DFT results

crystal  space group  system  functional  remark  electron band mass [m₀]  lab value
Al2SeS  P-6m2, no. 187  ε_biax = +4.5% in the (0001) plane, all other strains zero  PBEsol+D3(BJ)  doubtful  0.69  -
Al3GaO6  R3, no. 146  [11-20], [1-100] shear strain component = +4.5%  PBEsol  -  0.38  -
ZnCr2O2Se2  Cm  spins ferromagnetic  PBEsol  doubtful: the gap is so narrow that the bands may be inverted  0.56  -
Cd2MgO3  Imm2, no. 44  -  PBE  -  0.15  -
Sc2CdS4  Ama2, no. 40  -  LDA  -  1.13  -
wurtzite gallium phosphide  P63mc, no. 186  under biaxial strain of -0.5% in the (0001) plane  TASK  doubtful  0.20  GaP (F-43m): electron mass 0.25 m_e (n-type, cyclotron mass, B along [100], pulsed-field cyclotron resonance)
ZnCdMg6O8  P4/mmm, no. 123  +1% strain applied along the [001] axis  PBE  -  0.27  -
P-gold(I) bromide  -  -  LDA  -  0.69  -
Ba2ZrSnO6  P4/mmm  +2.4% biaxial strain in the (001) plane  PBE  -  0.30  -
GaIn3O6  R3, no. 146  -  RPBE  -  0.15  -
AuNaO  Cmme, no. 67  -  revPBE  -  1.36  -
GeSiO4  C2221, no. 20  -  PBE  -  0.53  -
Ga4AlAs5  Cm  +2% uniaxial strain along [010]  GLLB-SC  -  0.04  -
Li2TaNbO6  R-3  -  PBE  -  0.63  -
LaTaO4 (lanthanum tantalate)  Cmc21, no. 36  [100], [010] shear strain component = +4.5%  r2SCAN  -  1.54  -
ZnBe2Cd2Te5  R3m, no. 160  -  r2SCAN  -  0.14  -
AlIn2N3  Cmc21, no. 36  under biaxial strain of -0.8% in the (100) plane  PBE  -  0.12  -
Al5InP3As3  Cm, no. 8  -  PBE  doubtful  0.35  -
MgSiO3 (magnesium metasilicate)  C2/m, no. 12  +2.25% strain applied along the [010] axis  PBE  -  0.43  -
Al2GaB3N6  Amm2, no. 38  -  PBE+D3(BJ)  -  0.73  -
BiSbS3  -  2D sheet, under an in-plane biaxial strain of +1.5%  PBE  -  0.15  -
AlTaO4  P-4m2  -  r2SCAN  doubtful  0.84  -
BiLiCs2Cl6  P4/mmm, no. 123  -  PBE+D3(BJ)  -  0.21  -
Sc4PbTe7  P-3m1, no. 164  -  PBE  -  0.75  -
ZrHf3O8  P1, no. 1  -  r2SCAN  -  1.92  -
PtSe2 (platinum diselenide)  -  2D sheet, in-plane uniaxial ε = +2.4%, ⊥ shortest lattice translation  PBE  -  0.30  -
AlAsS2Se2  P-4  -2% uniaxial strain along [110]  PBE+D3(BJ)  doubtful: the differences between the cells may be largely numerical noise or rounding  0.74  -
AlGaIn2O6  R3, no. 146  -  LDA  -  0.23  -
Mg2TiO4 (magnesium orthotitanate)  P4122, no. 91  ε_biax = -4.5% in the (001) plane, all other strains zero  r2SCAN  -  2.16  -
In2AlGa3N6  P31m, no. 157  +1.5% strain applied along the [1-100] axis  PBEsol  -  0.13  -
LiNbO3 (lithium niobate)  Pm-3m, no. 221  -  BLYP  doubtful: the differences between the cells may be largely numerical noise or rounding  0.40  -
ScGaAl2N4  P-42m  -  LDA  doubtful: the result may have an error that comes from the set-up or the analysis  0.48  -